[r2SCAN meta-GGA] monoclinic zirconium oxide (space group No. 14), N–Si complex (N_O–Si_Zr), defect charge -1, O site with CN = 4, host d(O–Zr) = 2.15–2.27 Å (remark: such values missed their lab check, which had only other elements): initial-state chemical shift of the zirconium 3d binding energy for one atom 2.5 Å from the centre of the defect, referenced to the perfect lattice = -0.34 eV, initial-state chemical shift of the zirconium 3d binding energy for one atom 2.8 Å from the centre of the defect, referenced to the perfect lattice = -0.23 eV, initial-state chemical shift of the zirconium 3d binding energy for one atom 2.9 Å from the centre of the defect, referenced to the perfect lattice = -0.30 eV, initial-state chemical shift of the zirconium 3d binding energy for one atom 3.5 Å from the centre of the defect, referenced to the perfect lattice = -0.17 eV, initial-state chemical shift of the zirconium 3d binding energy for one atom 3.9 Å from the centre of the defect, referenced to the perfect lattice = -0.38 eV, initial-state chemical shift of the zirconium 3d binding energy for one atom 4.1 Å from the centre of the defect, referenced to the perfect lattice = -0.40 eV
[r2SCAN meta-GGA] ordered Hf0.5Zr0.5O2 (space group No. 7), substitutional Sr on the Hf site (Sr_Hf), -2 charge state, polar o-phase, Hf and Zr ordered on alternate (001) planes (remark: such values missed their lab check, which had only other elements): initial-state Zr 3d core-level binding energy shift relative to the pristine crystal, averaged over 2 atoms at 3.5 Å from the defect center (lower value of 2 inequivalent site types at that distance) = -0.43 eV, zirconium 3d initial-state chemical shift in binding energy, referenced to the perfect lattice and averaged over the 2 atoms in the higher-valued of 2 distinct sets lying 3.5 Å from the centre of the defect = -0.30 eV, initial-state chemical shift of the zirconium 3d binding energy for one atom 3.7 Å from the centre of the defect, referenced to the perfect lattice = -0.53 eV